Within PET-OMat-S (machine-learned potential), Y₂Cu₂Sn [#65] is found to have a lowest zone-center optical phonon frequency (negative if imaginary) of 82.35 cm-1. Cd₄HgSSe₄ [#160] (+0.8% (0001) biaxial strain) was studied in r²SCAN, where its lowest zone-center optical phonon frequency (negative if imaginary) equals 19.55 cm-1. Within PET-OMat-S (machine-learned potential), Au₂GeSSe₂ [#36] (remark: doubtful: it relaxed to a cell whose proportions differ from the given one's by over 8%) is found to have a lowest zone-center optical phonon frequency (negative if imaginary) of 25.65 cm-1. Within MACE-MPA-0 (machine-learned potential), Mg2Sc2Ni [I4/mmm] (+2% biaxial strain in the (001) plane) is found to have a lowest zone-center optical phonon frequency (negative if imaginary) of 93.06 cm-1. Within MACE-MPA-0 (machine-learned potential), beta-MoB [Cmcm] (+3.6% biaxial strain in the (100) plane) is found to have a lowest zone-center optical phonon frequency (negative if imaginary) of 144.3 cm-1. Tl₂H₂I₃Br [#42] (+1% (001) biaxial strain) was studied in r²SCAN, where its lowest zone-center optical phonon frequency (negative if imaginary) equals 17.73 cm-1. AuAsSe [#8] was studied in rVV10, where its lowest zone-center optical phonon frequency (negative if imaginary) equals 60.02 cm-1. Within GGA-PBEsol, InAlB₂P₄ [#25] (at a pressure of 5 GPa) is found to have a lowest zone-center optical phonon frequency (negative if imaginary) of 71.31 cm-1. Within HSE, InBiO2 [P63/mmc] (-1.2% biaxial strain in the (11-20) plane) is found to have a lowest zone-center optical phonon frequency (negative if imaginary) of 35.30 cm-1. Within r²SCAN, Mg₃Te₂S [#9] (-1.5% (001) biaxial strain) is found to have a lowest zone-center optical phonon frequency (negative if imaginary) of 45.27 cm-1, an average high-frequency dielectric constant of 4.715 and a static refractive index n(0) averaged over directions of 2.171. Zr₄BN₃ [#221] was studied in HSE, where its lowest zone-center optical phonon frequency (negative if imaginary) equals 208.1 cm-1. As measured, GaP (F-43m) has a thermal conductivity of 110 W/(m K) (300 K). As measured, GaP (zincblende, F-43m) has a thermal conductivity of 110 W/(m K) (298 K). wurtzite GaP was studied in r²SCAN, where its lowest zone-center optical phonon frequency (negative if imaginary) equals 86.99 cm-1, its mean phonon thermal conductivity κph at a temperature of 300 K equals 116.7 W m⁻¹ K⁻¹, its 300 K lattice thermal conductivity (LTC) transverse to the c axis equals 118.7 W m⁻¹ K⁻¹ and its average κL at room temperature (isotopically pure) equals 129.1 W m⁻¹ K⁻¹.